Calculated properties

We ran r2SCAN+rVV10 on the reaction Si-H* + Hf(NEt2)4 → Si-Hf(NEt2)3* + HNEt2 (ligand exchange on a hydrogen-ended surface) on Si(100)-(2×1), with one H on each dimer atom (1.18 nm² cell) (remark: not checked against measurements; a lower path may exist; crowded by its periodic images) and found that its activation energy from the adsorbed state is 0.68 eV, its ΔETS with reactants at infinite separation as reference is -0.21 eV and its activation energy of the reverse reaction starting from the adsorbed products is 0.26 eV.